{"compound": "low-density amorphous structure of InGaZnO4 at 5.24 grams per cubic centimetre", "system": "O atom (neighbours Ga at 1.83 Å (which has 4 O), Zn at 1.90 Å (3 O), In at 2.07 Å (6 O); 2.95 Å from the defect) at an O vacancy holding one H (charge -1; as H on metal; the missing O was bonded to 2 Ga and 2 Zn; nearest metals Ga at 1.8 Å, Zn at 2.5 Å, Ga at 2.9 Å, In at 3.3 Å and Zn at 3.5 Å)", "method": "HSE06 ΔSCF on r2SCAN geometries", "remark": "not checked against measurements; a learned potential made the glass; it may ionize in a larger cell; metals trap two of the electrons, and in HSE06 such forms are almost never as stable as charge +1; includes a lasting rearrangement of the glass; without the cell's charged background, about 0.2 eV higher per unit of positive charge", "ΔBE(O 1s) relative to the O mean in the defect-free film [eV]": -0.55}
{"compound": "cubic calcium fluoride", "system": "O-for-F substitution (O_F), charge -1, atom: Ca with 1 O at 2.22 Å and 7 F at 2.38 to 2.49 Å, 2.2 Å from the defect", "method": "r2SCAN ΔSCF", "remark": "such values missed their lab check, which had only other elements", "Ca 2p core-level shift (CLS) referenced to the ideal bulk crystal [eV]": -1.53, "Ca 2p initial-state CLS vs. defect-free bulk [eV]": -1.15, "final-state contribution to the Ca 2p core-level shift relative to the perfect crystal [eV]": -0.38}